crystal; symmetry; system; theory; remark; result
Fe3Co5Pd2; P3m1; Al substituting for Fe (site 3 of 3), 16.7% Al; SOGGA; -; "density of states within about 0.4 eV of the Fermi energy 1.180 states/eV per atom; degree of spin polarisation around EF -56.25 %; net spin magnetization integrated over the cell 30.46 μB; highest spin magnetic moment among all atomic sites 2.724 μB"
CaAgZnSi2; I-4m2; Cd substituting for Ag, 1 in 5; r2SCAN meta-GGA; -; density of states within about 0.4 eV of the Fermi energy 0.172 states/eV per atom
Ta2Pt9Al; P4/mmm; -; r2SCAN+D3(BJ); -; density of states within about 0.4 eV of the Fermi energy 0.585 states/eV per atom
FeRh4AuGa2; P4/mmm; -; HSE12s; doubtful: it relaxed to a cell whose proportions differ from the given one's by over 8%; "density of states within about 0.4 eV of the Fermi energy 0.272 states/eV per atom; degree of spin polarisation around EF -34.53 %; highest spin magnetic moment among all atomic sites 3.847 μB"
Ba2Au4In3Sb; C222; Pb_{In} (5-fold site), substituted fraction x = 1/9; HSE06 hybrid DFT; -; density of states within about 0.4 eV of the Fermi energy 0.438 states/eV per atom
Ca2Mg2CuSe5; Imm2; -; DFT (PBEsol); -; density of states within about 0.4 eV of the Fermi energy 0.392 states/eV per atom
VNi7; Fm-3m; -; DFT (PBEsol); -; "density of states within about 0.4 eV of the Fermi energy 1.426 states/eV per atom; degree of spin polarisation around EF -17.64 %; highest spin magnetic moment among all atomic sites 0.517 μB"
inverse spinel Fe3O4; -; Pb_{Fe} (4-fold site), 16.7% Pb-doped; OFR2; -; "density of states within about 0.4 eV of the Fermi energy 0.618 states/eV per atom; degree of spin polarisation around EF -73.45 %; net spin magnetization integrated over the cell 22.35 μB; highest spin magnetic moment among all atomic sites 3.867 μB"